First-principles data

Within r2SCAN+rVV10, the (110) Hg₃BeTe₄ surface (space group P4̄3m, cubic) is found to have a surface energy of 0.3 J/m2.
Pd₅Al₆ (space group Immm, orthorhombic) was studied in DFT (r2SCAN), where its energy of formation equals -0.8 eV/atom.
FeSiB (space group Cmcm) was studied in DFT (r2SCAN), where its ratio of the second-greatest to the greatest of the three principal plasma energies equals 0.96, its share of sunlight that a flat surface absorbs equals 46 %, its transmittance of daylight through a film 10 nm thick equals 29 %, its plasmonic quality −ε1/ε2 at 300 nm equals 0.00, its reflectance at 300 nm equals 47 % and its contrast of the reflectance between polarisations at 300 nm equals 6 points.
VSbO₅ (space group C2/c, monoclinic) was studied in r2SCAN+U, where its lattice thermal conductivity along a at 300 K by the Boltzmann equation in r2SCAN+U equals 3.89 W/(m K), its lattice thermal conductivity along b at 300 K by the Boltzmann equation in r2SCAN+U equals 3.16 W/(m K), its lattice thermal conductivity along c at 300 K by the Boltzmann equation in r2SCAN+U equals 5.38 W/(m K), its lattice thermal conductivity in its best direction at 300 K by the Boltzmann equation in r2SCAN+U equals 5.78 W/(m K), its free path beyond which half of the heat is carried at 300 K by the Boltzmann equation in r2SCAN+U equals 11.4 nm and its mean lattice thermal conductivity with one isotope of each element at 300 K by the Boltzmann equation in r2SCAN+U equals 4.28 W/(m K).